AgZnNiF₆ (space group C2/c), (010) facet, top layer Zn, then 2 F and NiF₂ | r2SCAN+U | surface energy γ: 0.53 J m-2
Ga₈Ge (space group Fmmm), (011) facet, top layer 3 Ga, then 3 Ga | DFT (r2SCAN) | work function Φ: 4.33 eV